[rev-vdW-DF2] single PtSe2 sheet placed on a single polar sheet of CuBiP2S6, √3×√3 on 1×1, rotated 30°, polar layer strained to match, dipole switched from pointing away from PtSe2 to pointing toward it (remark: not checked against measurements; sensitive to the choice of valence shells): change in total energy per unit area = -1.84 meV/Å^2